* amorphous In-Ga-O with In:Ga = 3:1, O atom (bonded to 4 In at 2.10 to 2.28 Å), defect-free quenched configuration #6: LAK on r2SCAN geometries (remark: such values missed their lab check; a learned potential made the glass) quadrupole coupling C_Q of ¹⁷O 2.56 MHz
* amorphous Ga-Zn-O with Ga:Zn = 2:1, O atom (neighbours Ga at 1.86 Å (which has 4 O), Zn at 1.91 Å (4 O), Zn at 1.91 Å (4 O); 2.39 Å from the defect) at an O vacancy holding one H (charge +1; as H on metal; the missing O was bonded to 2 Ga and 2 Zn; nearest metals Zn at 1.9 Å, Ga at 1.9 Å, Zn at 2.4 Å, Ga at 2.4 Å and Zn at 3.4 Å): LAK on r2SCAN geometries (remark: such values missed their lab check; a learned potential made the glass) quadrupole coupling C_Q of ¹⁷O 5.38 MHz, field-gradient asymmetry η 0.22
* a-InGaZnO (In:Ga:Zn = 2:1:3), O atom (bonded to 3 In and 1 Zn; 3.84 Å from the defect) at an O vacancy (charge +2; the missing O was bonded to 2 In and 2 Zn; nearest metals In at 2.4 Å, In at 2.4 Å, Zn at 2.6 Å, Zn at 3.4 Å and Zn at 3.5 Å): r2SCAN (remark: such values missed their lab check; a learned potential made the glass) quadrupole coupling C_Q of ¹⁷O 2.20 MHz, field-gradient asymmetry η 0.21
* amorphous In-Ga-O with In:Ga = 1:5, O atom (neighbours Ga at 1.85 Å (which has 4 O), Ga at 1.91 Å (5 O), In at 2.10 Å (5 O); 3.71 Å from the defect) at an O vacancy holding one H (charge -1; as H on metal; the missing O was bonded to 1 In and 2 Ga; nearest metals Ga at 1.7 Å, In at 1.8 Å, Ga at 2.2 Å, Ga at 3.2 Å and Ga at 3.3 Å): LAK on r2SCAN geometries (remark: such values missed their lab check; a learned potential made the glass; metals trap two of the electrons, and in HSE06 such forms are almost never as stable as charge +1; the sign means little, as η is near 1) quadrupole coupling C_Q of ¹⁷O -3.31 MHz, field-gradient asymmetry η 0.94
* amorphous In-Zn-O with In:Zn = 2:1, O atom (bonded to 2 In and 2 Zn; 4.00 Å from the defect) at interstitial H (charge -1; as a hydroxyl; nearest metals In at 2.6 Å, In at 2.8 Å, In at 2.8 Å, In at 2.8 Å and In at 3.2 Å): LAK on r2SCAN geometries (remark: such values missed their lab check; a learned potential made the glass; it may ionize in a larger cell; metals trap two of the electrons, and in HSE06 such forms are almost never as stable as charge +1; includes a lasting rearrangement of the glass) quadrupole coupling C_Q of ¹⁷O 4.69 MHz
* amorphous In-Ga-Zn oxide (In:Ga:Zn = 3:2:1), O atom (bonded to 2 In and 2 Ga; 2.61 Å from the defect) at interstitial H (charge -1; as H on metal; nearest metals In at 1.8 Å, Ga at 2.5 Å, Zn at 2.7 Å, In at 3.0 Å and Ga at 3.1 Å): HSE06 on r2SCAN geometries (remark: such values missed their lab check; a learned potential made the glass; usually not the lowest form at this charge; the sign means little, as η is near 1) quadrupole coupling C_Q of ¹⁷O 2.69 MHz
* amorphous In-Ga oxide (In:Ga = 1:2), O atom (bonded to 3 In and 1 Ga; 2.67 Å from the defect) at an O vacancy (charge 0; the missing O was bonded to 1 In and 2 Ga; nearest metals Ga at 1.5 Å, In at 1.5 Å, Ga at 2.5 Å, Ga at 3.3 Å and In at 3.4 Å): LAK on r2SCAN geometries (remark: such values missed their lab check; a learned potential made the glass) quadrupole coupling C_Q of ¹⁷O -2.98 MHz
* a-InGaZnO (In:Ga:Zn = 3:1:1), O atom (bonded to 2 In and 1 Ga; 3.56 Å from the defect) at an O vacancy (charge +2; the missing O was bonded to 3 In and 1 Zn; nearest metals In at 2.5 Å, In at 2.6 Å, Zn at 2.7 Å, In at 2.9 Å and In at 3.4 Å): HSE06 on r2SCAN geometries (remark: such values missed their lab check; a learned potential made the glass) quadrupole coupling C_Q of ¹⁷O 6.43 MHz
* a-InGaZnO (In:Ga:Zn = 2:3:1), O atom (bonded to 1 In and 2 Ga; 2.59 Å from the defect) at interstitial H (charge -1; as H on metal; nearest metals Ga at 1.7 Å, Zn at 1.8 Å, Ga at 2.7 Å, Ga at 3.1 Å and In at 3.2 Å): HSE06 on r2SCAN geometries (remark: such values missed their lab check; a learned potential made the glass; usually not the lowest form at this charge) quadrupole coupling C_Q of ¹⁷O 5.25 MHz
* amorphous In-Zn-O with In:Zn = 5:1, O atom (bonded to 3 In and 1 Zn; 2.95 Å from the defect) at interstitial H (charge -1; as a hydroxyl; nearest metals Zn at 2.2 Å, In at 2.3 Å, In at 2.6 Å, In at 2.8 Å and In at 3.4 Å): LAK on r2SCAN geometries (remark: such values missed their lab check; a learned potential made the glass; it may ionize in a larger cell; metals trap two of the electrons, and in HSE06 such forms are almost never as stable as charge +1) quadrupole coupling C_Q of ¹⁷O -2.17 MHz
* amorphous Ga-Zn-O with Ga:Zn = 5:1, O atom (bonded to 3 Ga; 2.84 Å from the defect) at an O vacancy (charge +2; the missing O was bonded to 3 Ga and 1 Zn; nearest metals Zn at 2.3 Å, Ga at 2.4 Å, Ga at 2.5 Å, Ga at 2.6 Å and Ga at 3.2 Å): LAK on r2SCAN geometries (remark: such values missed their lab check; a learned potential made the glass; includes a lasting rearrangement of the glass) quadrupole coupling C_Q of ¹⁷O 5.05 MHz
* a-InGaZnO (In:Ga:Zn = 2:1:2), O atom (bonded to 2 In and 1 Zn; 2.45 Å from the defect) at an O vacancy with one H 2.2 Å away (charge -1; as H on metal; the missing O was bonded to 3 In and 1 Ga; the metals nearest to the vacant site are Ga at 1.6 Å, In at 2.2 Å, In at 2.5 Å, In at 2.5 Å and Ga at 3.4 Å): LAK on r2SCAN geometries (remark: such values missed their lab check; a learned potential made the glass; it may ionize in a larger cell; metals trap two of the electrons, and in HSE06 such forms are almost never as stable as charge +1) quadrupole coupling C_Q of ¹⁷O 4.03 MHz